HfSnSe₄, 2D form
functional: r2SCAN
work function: 6.0 eV

LuLaTe6, sheet, -1.5% biaxial strain in its plane
functional: vdW-DF-C09
work function: 5.0 eV

ZrSnSSe₃, 2D form, uniaxial strain εxx = +2.4%, x ∥ shortest lattice vector
functional: PBEsol
remark: doubtful
work function: 6.1 eV

Ga₂Se₂Te, 2D form
functional: LDA
remark: doubtful
work function: 5.5 eV

In₂Sb₂SeS₂Te₃, 2D form
functional: LDA
work function: 5.5 eV

TaS2, sheet, -1.6% biaxial strain in its plane
functional: LDA
work function: 6.0 eV

CuSnO₂, 2D form
functional: optB86b-vdW
remark: doubtful
work function: 5.5 eV

CoPd₅Br₂, 2D form
functional: PBE
work function: 5.0 eV

AuGaSeTe, 2D form
functional: HSE06
remark: doubtful: this k-mesh is coarse for a metal
work function: 4.7 eV

TlP, 2D form
functional: HSEsol
remark: doubtful: this k-mesh is coarse for a metal
work function: 5.6 eV

NbSnS₄, 2D form
functional: LDA
work function: 5.8 eV

SnHfS₂Se₂, 2D form
functional: PW91
remark: doubtful
work function: 5.8 eV